near-interfacial O_i defect in an a-Al2O3/a-InGaZn4O7 stack, 0.7 Å into the amorphous Al2O3 from interface 1, bonded to 1 Al + 3 Zn at charge +1, bonded to 1 Al + 1 Ga + 1 Zn at charge -2 | HISS (remark: one site in one model; shallow levels aren't counted; the defect moves or rebonds away from this site; its depth differs with its charge) | lowest-formation-energy charge state with the Fermi level at the valence band edge of amorphous InGaZn4O7 1 e | defect charge state with the Fermi level at the conduction band edge of amorphous InGaZn4O7 -2 e